First-principles data

Dissolved Cr in Ni2Si in Pnma (rich limits set by the pure elements or spontaneous vacancies, ignoring other compounds) was studied in optB86b-vdW on r2SCAN geometries (remark: not checked against measurements), where its Q$_{int}$ (equilibrium, Ni-rich, from the most stable site) equals 4.25 eV and its Q$_{int}$ (equilibrium, Si-rich, from the most stable site) equals 4.55 eV.
Within PBEsol on r2SCAN geometries, dissolved Be in TiN in Fm-3m (rich limits set by the pure elements or spontaneous vacancies, ignoring other compounds) (remark: not checked against measurements) is found to have a Q$_{int}$ (equilibrium, Ti-rich, from the most stable site) of 4.11 eV and a Q$_{int}$ (equilibrium, N-rich, from the most stable site) of 6.65 eV.
Dissolved Mg in Ti5Si3 in P63/mcm (rich limits set by the pure elements or spontaneous vacancies, ignoring other compounds) was studied in r2SCAN meta-GGA (remark: not checked against measurements), where its Q$_{int}$ (equilibrium, Ti-rich, from the most stable site) equals 2.38 eV and its Q$_{int}$ (equilibrium, Si-rich, from the most stable site) equals 3.68 eV.
Within PBEsol on r2SCAN geometries, Be in solid solution in tantalum disilicide in P6$_{2}$22 (Δμ$_{i}$ ≤ 0 and vacancy E$_{f}$ ≥ 0 as the only bounds on the rich limits, no limits from other compounds) (remark: not checked against measurements) is found to have a Q$_{int}$ (equilibrium, Ta-rich, from the most stable site) of 3.76 eV and a Q$_{int}$ (equilibrium, Si-rich, from the most stable site) of 2.89 eV.
Zn in solid solution in iridium dioxide in P4$_{2}$/mnm (Δμ$_{i}$ ≤ 0 and vacancy E$_{f}$ ≥ 0 as the only bounds on the rich limits, no limits from other compounds) was studied in r2SCAN meta-GGA (remark: not checked against measurements; this route is in doubt), where its Q$_{int}$ (equilibrium, Ir-rich, from the most stable site) equals 2.83 eV and its Q$_{int}$ (equilibrium, O-rich, from the most stable site) equals 5.69 eV.
Within r2SCAN meta-GGA, Cu in solid solution in trimolybdenum silicide in Pm$\bar{3}$n (Δμ$_{i}$ ≤ 0 and vacancy E$_{f}$ ≥ 0 as the only bounds on the rich limits, no limits from other compounds) (remark: not checked against measurements) is found to have a Q$_{int}$ (equilibrium, Mo-rich, from the most stable site) of 6.11 eV and a Q$_{int}$ (equilibrium, Si-rich, from the most stable site) of 4.79 eV.
W in solid solution in zirconium monocarbide in Fm$\bar{3}$m (Δμ$_{i}$ ≤ 0 and vacancy E$_{f}$ ≥ 0 as the only bounds on the rich limits, no limits from other compounds) was studied in r2SCAN meta-GGA (remark: not checked against measurements), where its Q$_{int}$ (equilibrium, Zr-rich, from the most stable site) equals 8.96 eV and its Q$_{int}$ (equilibrium, C-rich, from the most stable site) equals 10.10 eV.
Zn in solid solution in zirconium in P6$_{3}$/mmc was studied in PBEsol on r2SCAN geometries (remark: the same calculation in r2SCAN missed its lab check; this route is in doubt), where its equilibrium E$_{a}$ for interstitial diffusion, from the ground-state site equals 2.09 eV.